First-principles data

- trigonal Bi₂SnInCu₂Pd₂ (P3m1), 1 + 1 superlattice: PET-MAD-S 1.6 (machine-learned potential) elastic constant C44 38.67 GPa, polycrystalline Poisson's ratio ν (Hill average) 0.370, longitudinal wave velocity of the polycrystalline aggregate 3.452 km/s, polycrystalline transverse sound velocity 1.566 km/s, elastic-constant Debye temperature TD 191.9 K
- tetragonal Co₂CaSrO₄ (P4/mmm), 1 + 1 superlattice: rigid-ion Morse (force field) (remark: doubtful: it relaxed to a cell whose proportions differ from the given one's by over 8%) elastic constant C44 15.15 GPa
- hexagonal NiFeSeTe (P6̄m2), 2 + 2 superlattice: PET-OMat-S (machine-learned potential) elastic constant C44 11.97 GPa
- Sc2GaAlO6 (R3): SevenNet-0 (machine-learned potential) elastic constant C44 77.03 GPa, maximum zone-centre vibrational frequency of the computational cell 655.9 cm-1, polycrystalline Poisson's ratio ν (Hill average) 0.305, longitudinal wave velocity of the polycrystalline aggregate 7.989 km/s, polycrystalline transverse sound velocity 4.232 km/s, elastic-constant Debye temperature TD 642.3 K
- tetragonal AlCuCoV (P4mm): PET-OMat-S (machine-learned potential) elastic constant C44 123.2 GPa, maximum zone-centre vibrational frequency of the computational cell 319.9 cm-1, polycrystalline Poisson's ratio ν (Hill average) 0.314, longitudinal wave velocity of the polycrystalline aggregate 5.982 km/s, polycrystalline transverse sound velocity 3.114 km/s, elastic-constant Debye temperature TD 448.5 K
- CoNiSi2Ge2 (P4/mmm), 2 + 2 superlattice: PET-OMat-S (machine-learned potential) elastic constant C44 42.79 GPa
- trigonal Al₂NP (P3m1): PET-MAD-S 1.6 (machine-learned potential) elastic constant C44 61.25 GPa, maximum zone-centre vibrational frequency of the computational cell 667.4 cm-1, polycrystalline Poisson's ratio ν (Hill average) 0.268, hardness (Vickers, empirical estimate) 10.21 GPa, longitudinal wave velocity of the polycrystalline aggregate 8.793 km/s, polycrystalline transverse sound velocity 4.951 km/s
- trigonal AlYN₂ (P3m1): PET-MAD-S 1.6 (machine-learned potential) elastic constant C44 35.69 GPa, maximum zone-centre vibrational frequency of the computational cell 742.7 cm-1